Compound, Space group, Case, Method, Remark, Result
CH3C(O)CHC(C)O(ads) on CoSi2(111) with Si termination, -, -, rev-vdW-DF2, this method missed its lab check; the surface itself rearranges, "ΔE_f (vs. CH4(g), H2O(g), H2(g)) 5.24 eV"
Cu, Fm-3m, "solute W on the (111) surface, unreconstructed, with the A step (close-packed, with a square microfacet), on the vicinal (557) surface with terraces 12.4 Å wide, one W per 7.6 Å of step, with W as an adatom on the terrace", DFT (PBEsol), -, perpendicular distance d_⊥ above the bulk-terminated terrace 1.78 angstrom; d_min(W-Cu) 2.37 angstrom